Computed values

Ti3MnFe2 (space group P4/mmm), neutral Fe-on-Mn antisite, 24-atom cell, from the pure elements by DFT-r2SCAN (remark: doubtful) -> ΔE_f -0.18 eV